Calculations on Ce_Ta (site 1 of 2) in triclinic BiTaO4 (substitution level 1/4) with GGA-PBEsol (remark: doubtful: the moment doesn't fit the electron count, so bands are partly filled on this k-mesh) yield a net spin moment of the cell of 0.833 μB and a largest spin moment on one atom of 0.140 μB.